the reaction Al(CH3CH(CH2)CH3)2* + ZrCp2Cl2* → Al(CH3CH(CH2)CH3)2Cl* + ZrCp2Cl* on Al-terminated D023-ZrAl3(110) was studied in RPBE//rev-vdW-DF2 (remark: this method puts whole depositions too far uphill), where its ΔE_rxn (species adsorbed separately) equals -0.06 eV. Within r²SCAN+rVV10//rev-vdW-DF2, the transfer of one chlorine atom from SiH3Cl* to the surface, leaving SiH3*, on Co/Si-terminated CoSi(100) with Si preadsorbed at an areal density of 13.7 nm⁻² (simulation cell of 1.17 nm² in the surface plane) (remark: not checked against measurements; the slab's lower magnetic state isn't used) is found to have a ΔE_rxn (species adsorbed separately) of -1.14 eV. The reaction O-SiH2Cl* + H2O → O-SiH2(OH)* + HCl (co-reactant's ligand exchange; following O-H* + SiH2Cl2 → O-SiH2Cl* + HCl; the grafted Si is bonded to one O of the surface) on non-crystalline InGaZnO4 with 6.9 surface OH per nm² (1.16 nm² slab cell) was studied in RPBE//r²SCAN+rVV10 (remark: not checked against measurements; one patch of a glass that a learned potential made; other bonds change too), where its reaction energy with both reactants and products at infinite separation equals -0.07 eV, its E(adsorbed products) − E(separated reactants), before desorption equals 0.76 eV and its desorption energy of the gaseous product equals -0.83 eV. HfF* → Hf* + F* on HfN(100) (Hf/N termination) was studied in optB88-vdW//rev-vdW-DF2 (remark: this method puts whole depositions too far uphill), where its ΔE_rxn (species adsorbed separately) equals 0.52 eV. the reaction NiCl2* + Al* → AlCl* + NiCl* on Al-terminated Ni2Al3(10-11) was studied in rev-vdW-DF2 (remark: this method puts whole depositions too far uphill), where its ΔE_rxn (species adsorbed separately) equals 0.08 eV. Within rev-vdW-DF2, cleavage of AlH(CH3)2* into Al(CH3)2* and H* on NiAl(110) with Al/Ni termination and 2.4 preadsorbed Cp per nm² (simulation cell of 1.64 nm² in the surface plane) (remark: this method puts whole depositions too far uphill; the layer rearranges into a higher form than its reference, and a lower one may exist; the search may have missed a lower arrangement of the layer) is found to have a ΔE_rxn (species adsorbed separately) of -0.08 eV. Within r²SCAN+rVV10, the reaction SiH4(g) + H* → SiH3* + H2(g) (exchange with a surface group; the molecule's Si atom gives one of its own H atoms to the leaving group, and takes the surface's) at a surface Si atom on 4H-polytype SiC(0001) covered by H (0.98 nm² slab cell) (remark: not checked against measurements; the path's product lies well above the lowest) is found to have a reaction energy with both reactants and products at infinite separation of 1.84 eV, an E(adsorbed products) − E(separated reactants), before desorption of 1.81 eV and a desorption energy of the gaseous product of 0.03 eV. H loss from Ta(CH3)(NH3)Cl2* to give Ta(CH3)(NH2)Cl2* and H* on the N-terminated (10-11) facet of epsilon-TaN was studied in RPBE//rev-vdW-DF2 (remark: this method puts whole depositions too far uphill), where its ΔE_rxn (species adsorbed separately) equals -1.04 eV. Within r²SCAN+rVV10//rev-vdW-DF2, the reaction SiH4* + I* → SiH3* + HI* on Mo/Si-terminated tetragonal MoSi2(110) (remark: not checked against measurements) is found to have a ΔE_rxn (species adsorbed separately) of 1.35 eV. Within rev-vdW-DF2, C2H2* splitting into 2 CH* on Si-terminated Mo3Si(110) precovered with 17.7 Si per nm² (simulation cell of 1.35 nm² in the surface plane) (remark: not checked against measurements; the surface itself rearranges; an adsorbed state may be short-lived; the search may have missed a lower arrangement of the layer) is found to have a ΔE_rxn (species adsorbed separately) of -0.24 eV. The reaction Al-N + H2S → Al-SH + H-N of one molecule with one Al-N bond in glassy AlN (one scissile bond of 1.84 Å picked for a low-energy TS, attacked Al centre bearing 4 N, departing N bearing 4 Al at 87°, 119° and 125° to the scissile bond) was studied in rev-vdW-DF2 on r²SCAN+rVV10 geometries (remark: the same calculation in r2SCAN+rVV10 missed its lab check on reaction energies; a learned potential made the glass; other bonds change too; the search is unsure in glasses with a metal; the attacked bond doesn't fully break), where its ΔE_rxn (vs. free molecule + empty glass, negative = favourable) equals 0.65 eV. Within rev-vdW-DF2, AlH(CH3)2* → Al(CH3)2* + H* on Al-terminated RuAl(100) with 14.9 Al/nm² preadsorbed (simulation cell of 1.07 nm² in the surface plane) (remark: this method puts whole depositions too far uphill; the layer is metastable) is found to have a ΔE_rxn (species adsorbed separately) of 0.12 eV. Within PBE0-D3(BJ) on r²SCAN+rVV10 geometries, the reaction Si-N + CH3OH → Si-OCH3 + H-N of one molecule with one Si-N bond in glassy Si2N2O (one typical bond, r = 1.72 Å, θ(Si–N–Si) = 118°/128° to it, nearest neighbors of attacked Si: 4 N, of leaving N: 3 Si) (remark: the same calculation in r2SCAN+rVV10 missed its lab check on reaction energies; a learned potential made the glass; other bonds change too; the attacked bond doesn't fully break) is found to have a ΔE_rxn (vs. free molecule + empty glass, negative = favourable) of 1.75 eV. Within rev-vdW-DF2 on r²SCAN+rVV10 geometries, the reaction Zr-O + NH3 → Zr-NH2 + H-O of one molecule with one Zr-O bond in amorphous ZrSiO4 (at one 1.98 Å bond picked for a low transition state, with the attacked Zr bonded to 6 O, and the leaving O to 2 Zr at an angle of 103° to the bond) (remark: the same calculation in r2SCAN+rVV10 missed its lab check on reaction energies; a learned potential made the glass; other bonds change too; the search is unsure in glasses with a metal; the attacked bond doesn't fully break) is found to have a ΔE_rxn (vs. free molecule + empty glass, negative = favourable) of -0.25 eV. Within r²SCAN+rVV10//rev-vdW-DF2, the reaction CHCCCHCHC* → CCHCHC* + CHC* on Rh(211) precovered with 5.6 O per nm² (1.07 nm² cell) (remark: not checked against measurements; the layer rearranges into a higher form than its reference, and a lower one may exist; the search may have missed a lower arrangement of the layer; the slab's lower magnetic state isn't used) is found to have a ΔE_rxn (species adsorbed separately) of -0.55 eV. Within rev-vdW-DF2//r²SCAN+rVV10, the etch step (*N)SiF3 + HF(g) → *NH + SiF4(g) (HF breaking the last Si-N back bond, with a neighbouring group of the surface as the proton's relay; once the site has reacted with 2 HF; the site also has a dative bond to *NH2) on amorphous Si3N4 slab bearing 4.3 NH2 and 4.3 NH per square nanometer of surface (pentacoordinate Si, starting bonds 1.61/1.61/1.63 Å to F and 1.73/2.15 Å to N, dissociation of the 1.73 Å bond, 1.16 nm² per cell) (remark: not checked against measurements; its edge-sharing tetrahedra may be unusually reactive; one patch of a glass that a learned potential made; one site of one small amorphous model; the surface is metastable, as it has a lower form) is found to have an E_rxn (non-interacting products minus non-interacting reactants) of -0.45 eV, a reaction energy ΔE_r (free reactants to adsorbed products, desorption excluded) of -1.04 eV and a desorption energy of the gas-phase product of 0.60 eV. The etch step (*Ge)GeCl3 + *Si-Cl → *Ge-*Si + GeCl4(g), where the two that stay were already bonded before the step (GeCl4 leaving, with a neighbour's Cl; once the site has reacted with 2 HCl) on (100)-oriented Si0.5Ge0.5 with a 2×1 surface whose dimer atoms each carry one Cl (1.22 nm² cell, at the germanium atom that initially has bonds of 2.15, 2.15 and 2.16 Å to chlorine and 2.49 Å to germanium and loses the 2.49 Å bond) was studied in r²SCAN+rVV10 (remark: this method missed its lab check on desorption; includes the strain of a crowded layer; may include the relief of strain in an etched pit; one random arrangement of the alloy), where its reaction energy to separated products equals 1.96 eV. the reaction chd* → cyclo[CH2CHCHCHCHCH]* + H* on Si/Ti-terminated C54-TiSi2(131) (axes a < b < c) (chd: 1,3-cyclohexadiene) was studied in r²SCAN+rVV10//rev-vdW-DF2 (remark: not checked against measurements), where its ΔE_rxn (species adsorbed separately) equals 0.16 eV. Within rev-vdW-DF2, SiH2I2* dissociation into SiH2I* and I* on the Si-terminated (112) surface of tetragonal WSi2 with 12.9 preadsorbed O atoms per nm² (simulation cell of 1.24 nm² in the surface plane) (remark: not checked against measurements; the surface itself rearranges; it may split as it lands; may include a further rebuilding of the surface) is found to have a ΔE_rxn (species adsorbed separately) of -0.07 eV. Within r²SCAN on r²SCAN+rVV10 geometries, the reaction Si-C + H2S → Si-SH + H-C of one molecule with one Si-C bond in Si42C10O64 model of amorphous silicon oxycarbide containing 9 at.% carbon and no hydrogen (one representative site: d(Si–C) = 1.88 Å, attacked Si neighbors 2 O + 2 C, leaving C neighbors 4 Si, ∠Si–C–Si = 87°, 109°, 139° from this bond) (remark: the same calculation in r2SCAN+rVV10 missed its lab check on reaction energies; the glass is a bond-switching model) is found to have a ΔE_rxn (vs. free molecule + empty glass, negative = favourable) of 1.57 eV. The reaction Zn-O + HCl → Zn-Cl + H-O of one molecule with one Zn-O bond in amorphous Zn2SiO4 (lowest found in a search over such bonds) was studied in r²SCAN+rVV10 (remark: this method missed its lab check on reaction energies; a learned potential made the glass; the search is unsure in glasses with a metal; the attacked bond doesn't fully break), where its ΔE_rxn (vs. free molecule + empty glass, negative = favourable) equals -2.20 eV. the reaction Ni(EtCp)2* → Ni(EtCp)* + (EtCp)* on Ni(111) was studied in rev-vdW-DF2 (remark: this method puts whole depositions too far uphill), where its ΔE_rxn (species adsorbed separately) equals -1.78 eV. Within rev-vdW-DF2, the cleavage of CH2C(CH)NH* into CH2C(CH)N* and H* on the Al/Cu-terminated (101) surface of θ-phase CuAl2 (remark: not checked against measurements; a pose that displaces a surface atom is lower) is found to have a ΔE_rxn (species adsorbed separately) of -0.45 eV. the loss of one H atom from adsorbed CH3CH2I to the Pt(111) surface, leaving CH3CHI* and H* was studied in RPBE//rev-vdW-DF2 (remark: not checked against measurements), where its ΔE_rxn (species adsorbed separately) equals 0.06 eV. The reaction Si-O + H2 → Si-H + H-O of one molecule with one Si-O bond in a-SiOₓ (x = 1.75, Si40O70 model) (lowest value found among bonds of this type) was studied in r²SCAN+rVV10 (remark: this method missed its lab check on reaction energies; the glass is a bond-switching model), where its ΔE_rxn (vs. free molecule + empty glass, negative = favourable) equals 0.39 eV. the reaction SiHCl3* → SiHCl2* + Cl* on Si-terminated PtSi(011) (axes b < a < c) precovered with 3.8 CH2CHCH2 per nm² (1.58 nm² cell) was studied in RPBE//rev-vdW-DF2 (remark: not checked against measurements), where its ΔE_rxn (species adsorbed separately) equals -0.55 eV. Within r²SCAN+rVV10, the ligand transfer F* + AlH(CH3)2 → H* + AlF(CH3)2, which hands H to a top Al atom (originally bonded to 4 F and 2 O) on AlOF in the amorphous phase (lateral cell area of 1.39 nm²) (remark: not checked against measurements; one site of one small amorphous model; the ligand ends on another atom; the starting site has a lower form) is found to have an energy of the separated products relative to the separated reactants of 0.17 eV and a product desorption energy of 1.83 eV. The reaction Bi (second layer) + Si (top layer) → Bi (top layer) + Si (second layer) (direct exchange between the top two layers; the two bonded atoms swap places directly, with no adatom or vacancy to help) on clean Si(001)-(2×1) surface (2.36 nm² slab cell) was studied in r²SCAN+rVV10 (remark: not checked against measurements), where its ΔE_rxn equals -1.61 eV. the reaction CH3OH* → CH3* + OH* on Ir(211) precovered with 1.6 (Cp) per nm² (1.82 nm² cell) was studied in rev-vdW-DF2 (remark: not checked against measurements), where its ΔE_rxn (species adsorbed separately) equals -1.08 eV. Within rev-vdW-DF2, the cyclo[CH(SiH2)CHCHCHCH](a) → Cp(a) + SiH2(a) step on a Mo5Si3(110) slab with Si termination (remark: not checked against measurements) is found to have a ΔE_rxn (species adsorbed separately) of 0.52 eV. Within HSE06-D3(BJ)//r²SCAN+rVV10 with a ωB97M-V cluster correction, the reaction O-Al(NMe2)2* + H2O → O-Al(NMe2)(OH)* + HNMe2 (co-reactant's ligand exchange; following O-H* + Al(NMe2)3 → O-Al(NMe2)2* + HNMe2; the grafted Al is bonded to one O and one OH of the surface) on α-cristobalite SiO2(101) with 4.9 single silanols per nm² (1.63 nm² cell) (remark: not checked against measurements) is found to have an energy of reaction with all products still adsorbed, relative to the isolated reactants of -1.81 eV. The ligand transfer F* + NbCl5 → Cl* + NbFCl4, which hands Cl to a top Hf atom (originally bonded to 5 F and 3 O) on m-HfO2(-111) fluorinated to 18.3 F per nm² (lateral cell area of 1.31 nm²) was studied in ωB97M-V//r²SCAN+rVV10 (remark: not checked against measurements; the product has a lower form; the starting site has a lower form; the surface is metastable, as it has a lower form), where its reaction energy from the strongest-bound state located to the separated products equals 1.85 eV.